DFT results

ScIrTe [#216]; r²SCAN; atomic volume: 21 A^3/atom
LiBiSnS4 [P4/nnc]; r²SCAN+rVV10; atomic volume: 24 A^3/atom
Pb4TiGe3O12 [#166]; r²SCAN; atomic volume: 12 A^3/atom
Th3PoO8 [#221]; HSE06; atomic volume: 14 A^3/atom
MgCdTe2 [#160]; r²SCAN+rVV10; atomic volume: 34 A^3/atom
bismuth nickelate (BiNiO3) [#11]; r²SCAN+U; atomic volume: 12 A^3/atom
Mo2SiTeSe5 [#3]; r²SCAN+rVV10; atomic volume: 27 A^3/atom
MgAl2Ti5N9H2 [#160]; r²SCAN; atomic volume: 10 A^3/atom